DFT results

Crystal  Space group  Method  Result
Y3NS3  Pnma  r²SCAN  highest phonon frequency 624 cm-1; highest longitudinal phonon frequency at gamma 624 cm-1; mean phonon frequency 232 cm-1; Debye temperature of the mean phonon frequency 446 K; widest phonon gap 88 cm-1; zero point energy 43.2 meV/atom
YNbN$_{2}$  P6$_{3}$/mmc, #194  r²SCAN  mean phonon frequency 373 cm-1; Debye temperature of the mean phonon frequency 715 K; widest phonon gap 165 cm-1; zero point energy 69.3 meV/atom; isochoric specific heat at 298 K 0.358 J/(g K)